crystal & symmetry & case & theory & remark & result \\
\hline
Cu3 Pt5 & R3̄m, no. 166 & neutral Cu vacancy defect, 32-atom supercell, Cu-rich conditions & DFT-PBEsol & doubtful & defect formation energy 1.36 eV \\
Ca1 Cl6 Rb1 V1 & P312, no. 149 & - & DFT-HSE06 & - & theoretical highest occupied to lowest unoccupied eigenvalue gap 2.844 eV; largest atomic spin magnetic moment 1.767 μB \\
RuTlF6 & R-3m & - & DFT-r2SCAN & - & magnetization M 0.38 Bohr magnetons per atom \\
rhodium trifluoride & Fd3̄m, no. 227 & neutral Rh vacancy defect, 32 atoms per supercell & DFT-HSE06 & doubtful & theoretical widest band gap in the vicinity of the Fermi level 1.058 eV \\